Computed values

In_Sn in trigonal TiSnTe₄ (P3m1) (1 in 4) was studied in PBE+D3(BJ), where its lattice constant a equals 3.913 Å, its c-axis length equals 12.82 Å, its ⟨dNN⟩ (dopant site, 6-fold coordination) equals 2.916 Å and its change in average atomic volume equals -0.474 %.
Bi_Mo in hexagonal TiNb₂MoN₄ (P6̄m2) (1 in 4) was studied in DFT-r2SCAN, where its lattice constant a equals 2.945 Å, its c-axis length equals 11.46 Å, its ⟨dNN⟩ (dopant site, 6-fold coordination) equals 2.385 Å and its change in average atomic volume equals 3.951 %.
Sn2GeSiO8 (I-4) was studied in DFT-PBE, where its lattice constant a equals 4.791 Å and its c-axis length equals 10.95 Å.
Within DFT-r2SCAN, S substituting for N in rock-salt ThN (Fm-3m) (1 in 16) is found to have a lattice constant a of 5.206 Å, a ⟨dNN⟩ (dopant site, 6-fold coordination) of 2.739 Å and a change in average atomic volume of 2.131 %.
wurtzite cadmium monosulfide (P6₃mc) was studied in DFT-r2SCAN, where its lattice constant a equals 4.168 Å, its c-axis length equals 6.773 Å, its mass density equals 4.710 g/cm³, its avg. NN distance rNN equals 2.547 Å and its shortest nearest-neighbor distance equals 2.547 Å. As measured, it has a = 4.135 Å (300 K) and a density of 4.82 g/cm³ (hexagonal, 298 K).
Within DFT-PBEsol, hexagonal chromium monoselenide (P6₃/mmc) (remark: not the ground state) is found to have a lattice constant a of 3.674 Å, a c-axis length of 5.783 Å, a mass density of 6.433 g/cm³, an avg. NN distance rNN of 2.567 Å and a shortest nearest-neighbor distance of 2.567 Å. Measurements on it find a = 3.684, c = 6.019 Å (NiAs type) and a density of 6.1 g/cm³ (hexagonal, 298 K).
Within r2SCAN+D3(BJ), Al_Mo in orthorhombic ordered W₀.₅Mo₀.₅S₂ (Pmmn) (25% Al) is found to have a lattice constant a of 3.205 Å, a lattice parameter b of 12.23 Å, a c-axis length of 5.541 Å, a ⟨dNN⟩ (dopant site, 6-fold coordination) of 2.396 Å and a change in average atomic volume of 0.980 %.
Within PBE+D3(BJ), monoclinic ordered InTe₀.₅Se₀.₅ (Cm) is found to have a lattice constant a of 17.22 Å, a lattice parameter b of 4.195 Å, a c-axis length of 13.03 Å, a mass density of 5.600 g/cm³, an avg. NN distance rNN of 2.727 Å and a β angle of the conventional unit cell of 124.5 deg.
Within DFT-PBEsol, monoclinic RuNiSi₂ (P2₁) is found to have a lattice constant a of 4.557 Å, a lattice parameter b of 4.599 Å, a c-axis length of 4.558 Å, a mass density of 7.507 g/cm³, an avg. NN distance rNN of 2.366 Å and a β angle of the conventional unit cell of 90.01 deg.
Sb_Ge in rhombohedral cadmium metagermanate (R3̄c) (1 in 8) was studied in DFT-r2SCAN, where its lattice constant a equals 5.330 Å, its c-axis length equals 13.10 Å, its ⟨dNN⟩ (dopant site, 6-fold coordination) equals 2.005 Å and its change in average atomic volume equals 3.525 %.
Cd_Zn in tetragonal Li₂ZnSnSe₄ (I4̄) (1 in 4) was studied in DFT-PBE, where its lattice constant a equals 5.999 Å, its c-axis length equals 11.52 Å, its ⟨dNN⟩ (dopant site, 4-fold coordination) equals 2.665 Å and its change in average atomic volume equals 1.580 %.
ZrTi2C3 (P-3m1) was studied in DFT-PBE, where its lattice constant a equals 3.165 Å, its c-axis length equals 7.711 Å, its mass density equals 5.537 g/cm³, its avg. NN distance rNN equals 2.218 Å and its shortest nearest-neighbor distance equals 2.201 Å.
2H-carborundum (P6₃mc) (under -0.5% of biaxial strain in the (0001) plane) was studied in DFT-PBEsol, where its lattice constant a equals 3.062 Å and its c-axis length equals 5.056 Å. Measurements on unstrained SiC (2H (wurtzite), P63mc) find a = 3.08, c = 5.05 Å.
trigonal Ni₂In₃ (P3̄m1) was studied in DFT-PBEsol, where its lattice constant a equals 4.352 Å and its c-axis length equals 5.285 Å. Measurements on it find a = 4.387, c = 5.295 Å (δ', D5_13).
Within DFT-PBEsol, Sr substituting for Cs in CsRbNaScF6 (F-43m) (1 in 4) is found to have a lattice constant a of 8.619 Å, a ⟨dNN⟩ (dopant site, 12-fold coordination) of 2.817 Å and a change in average atomic volume of -2.609 %.
orthorhombic ordered Cd₀.₅Hg₀.₅S₀.₅Te₀.₅ (Pmm2) was studied in DFT-PBEsol, where its lattice constant a equals 4.383 Å, its lattice parameter b equals 4.385 Å and its c-axis length equals 6.153 Å.